First-principles data

According to r2SCAN+rVV10, a defect-free Si-O bonding site near the interface of an a-SiO2 film on a-InGaZnO4 (model 2) (2.1 Å into the amorphous SiO2 from interface 1, total charge 0, reaction: Si-O + H2O → Si-OH + H-O) (remark: one path at one site in one model; may include a change elsewhere in the stack; not checked against measurements) has a ΔE‡ (forward) of 1.69 eV, a reverse activation energy of 1.14 eV and an energy of reaction (final minus initial state) of 0.55 eV.

According to LC-ωPBE, a Si dangling bond (backed by three O) near the interface of SiO2 on Si(001) under 1.5% biaxial tension (3.6 Å into the amorphous SiO2 from interface 2, total charge 0, reaction: Si• + H2 → Si-H + H) (remark: one path at one site in one model; the same calculation in HSE06 missed its lab check) has a ΔE‡ (forward) of 0.52 eV, a reverse activation energy of 0.26 eV and an energy of reaction (final minus initial state) of 0.26 eV.

According to RPBE, the •Si≡N3 defect near the Si3N4/GaN(1-100) interface (5.0 Å into the amorphous Si3N4 from interface 2, total charge 0, reaction: Si• + H2 → Si-H + H) (remark: one path at one site in one model; the released atom ends up bonded, not free; an end point may not be fully relaxed; the bonds that change differ from those named; more than one step, with one saddle converged; not checked against measurements) has a ΔE‡ (forward) of 0.51 eV.

At the HSE06 level, an O vacancy near the interface of HfO2/SiO2 on Si(001) (0.3 Å into the Si from interface 1, the upper (001) face of Si against SiO2, total charge 0, reaction: Si-Si + H2O → Si-OH + H-Si) (remark: one path at one site in one model; not checked against measurements) shows a ΔE‡ (forward) of 3.32 eV, a reverse activation energy of 1.64 eV and an energy of reaction (final minus initial state) of 1.68 eV.

At the r²SCAN level, regular O site near the interface between amorphous InGa3Zn2O8 and amorphous Al2O3 on top of it (1.2 Å into the amorphous Al2O3 from interface 1, total charge +1, reaction: O-H → H on another O, sought towards the channel's middle) (remark: one path at one site in one model; the reactants have a lower arrangement; not checked against measurements) shows a ΔE‡ (forward) of 0.35 eV.

At the r²SCAN level, O-vacancy defect near the interface between Al2O3 and Al0.25Ga0.75N(0001) (0.8 Å into the amorphous Al2O3 from interface 1, the Ga face, (0001), of Al0.25Ga0.75N against Al2O3, total charge +2, reaction: H in the O vacancy + H on a nearby anion → the vacancy + H2) (remark: one path at one site in one model; not checked against measurements) shows a ΔE‡ (forward) of 1.10 eV, a reverse activation energy of 0.11 eV and an energy of reaction (final minus initial state) of 0.99 eV.

According to HISS, a Si dangling bond (backed by three Si) near the interface of SiO2 on Si0.75Ge0.25(001) strained to Si (0.8 Å into the Si0.75Ge0.25 from interface 2, total charge 0, reaction: Si• + H2 → Si-H + H) (remark: one path at one site in one model; the released atom ends up bonded, not free; an end point may not be fully relaxed; the same calculation in HSE06 missed its lab check) has a ΔE‡ (forward) of 1.18 eV.

According to r²SCAN, a regular O atom near the interface of amorphous HfO2 on amorphous InGaZnO4 (0.9 Å into the amorphous InGaZnO4 from interface 2, total charge +1, reaction: O-H → H on another O, sought towards the channel's middle) (remark: one path at one site in one model; not checked against measurements) has a ΔE‡ (forward) of 0.99 eV, a reverse activation energy of 0.76 eV and an energy of reaction (final minus initial state) of 0.23 eV.

According to HISS, a Ge DB backed by three Ge atoms near the Ge(001)/Al2O3 interface (0.6 Å into the Ge from interface 2, the lower (001) face of Ge against Al2O3, total charge 0, reaction: Ge• + H2 → Ge-H + H) (remark: one path at one site in one model; the released atom ends up bonded, not free; an end point may not be fully relaxed; not checked against measurements) has a ΔE‡ (forward) of 1.37 eV.

According to RPBE, a Si-centred dangling bond with C₃ back-bonds near the nitrogen-incorporated SiO2/4H-SiC polar-face interfaces (0.7 Å into the 4H-SiC from interface 1, the Si face, (0001), of 4H-SiC against nitrided SiO2, total charge 0, reaction: Si-H → bare Si + H on a nearby anion) (remark: one path at one site in one model; the same calculation in HSE06 missed its lab check) has a ΔE‡ (forward) of 3.58 eV, a reverse activation energy of 0.22 eV and an energy of reaction (final minus initial state) of 3.36 eV.

At the r²SCAN level, threefold-coordinated Si atom bonded to two N and one O, close to the Si2N2O/Si(001) interface (3.4 Å into the amorphous Si2N2O from interface 2, total charge 0, reaction: Si-H + H2O → Si-OH + H2) (remark: one path at one site in one model; not checked against measurements) shows a ΔE‡ (forward) of 1.78 eV, a reverse activation energy of 2.31 eV and an energy of reaction (final minus initial state) of -0.53 eV.

At the r²SCAN level, an O vacancy near the interface of Al2O3 on Ga-terminated GaAs(001) (5.8 Å into the amorphous Al2O3 from interface 1, the upper cation-terminated (001) face of GaAs against Al2O3, total charge +1, reaction: H in the O vacancy → the vacancy + H on a nearby anion) (remark: one path at one site in one model; an end point may not be fully relaxed; not checked against measurements) shows a ΔE‡ (forward) of 2.22 eV, a reverse activation energy of 0.28 eV and an energy of reaction (final minus initial state) of 1.94 eV.